Computed values

## bare Ge(100), with buckled dimers (p(2×2)), surface Ge atom (bonded to 3 Ge, and to Hf of the adsorbate; 0.4 Å below the adsorbate-free surface's top heavy atom) beside the adsorbed product of the step Hf(NMe2)3* → Hf(NMe2)2* + NMe2* (earlier: Hf(NMe2)4 dissociates at its bond to NMe2), coverage 0.78 per nm²
r²SCAN on r²SCAN+rVV10 geometries results
remark: the product may have lower forms
ground-state partial charge on Ge from Bader analysis: -0.34 e
Bader charge on Ge in the core-hole state, including the charge of the hole: -0.60 e